We ran HISS on a Si dangling bond (backed by three Si) with added OH near the interface of HfO2 on Si(001) (bottom interface Si(001)/HfO₂, no. 2, 0.7 Å on the Si side) (remark: one site in one model; the site was built around H, so may be tight; a lower structure may be missing; the passivant also bonds to other atoms; a nearby site is lower; a lower state of another sort isn't counted; not checked against measurements) and found that its OH binding energy (positive = bound) vs. the free radical, charge state 0 before and after is 5.67 eV, its binding energy (positive if bound) relative to a free OH radical (Fermi level at the VBM of Si) is 5.64 eV, its binding energy (positive if bound) relative to a free OH radical (Fermi level at mid-gap of Si) is 5.28 eV and its binding energy (positive if bound) relative to a free OH radical (Fermi level at the CBM of Si) is 4.57 eV.
When a Si dangling bond (backed by two Ge and one O) with added OH near the interface of HfO2/SiO2 on Si0.75Ge0.25(001) strained to Si (0.4 Å inside Si₀.₇₅Ge₀.₂₅ from its lower (001) interface with SiO₂ (interface 4)) is calculated with DFT-HSE06 (remark: one site in one model; the site was built around H, so may be tight; a lower structure may be missing; not checked against measurements), the OH binding energy (positive = bound) vs. the free radical, charge state 0 before and after is 5.20 eV, the binding energy (positive if bound) relative to a free OH radical (Fermi level at the VBM of Si0.75Ge0.25) is 5.20 eV, the binding energy (positive if bound) relative to a free OH radical (Fermi level at mid-gap of Si0.75Ge0.25) is 5.20 eV and the binding energy (positive if bound) relative to a free OH radical (Fermi level at the CBM of Si0.75Ge0.25) is 4.98 eV.
When a Si dangling bond (backed by three Si, a model of the Pb1 centre) with added OH near the interface of Si₄O₅N₂/Si(001) (in the silicon, 1.1 Å away from interface 2) is calculated with DFT-r2SCAN (remark: one site in one model; the site was built around H, so may be tight; a lower structure may be missing; not checked against measurements), the OH binding energy (positive = bound) vs. the free radical, charge state 0 before and after is 4.22 eV, the binding energy (positive if bound) relative to a free OH radical (Fermi level at the VBM of Si) is 4.22 eV, the binding energy (positive if bound) relative to a free OH radical (Fermi level at mid-gap of Si) is 4.22 eV and the binding energy (positive if bound) relative to a free OH radical (Fermi level at the CBM of Si) is 4.22 eV.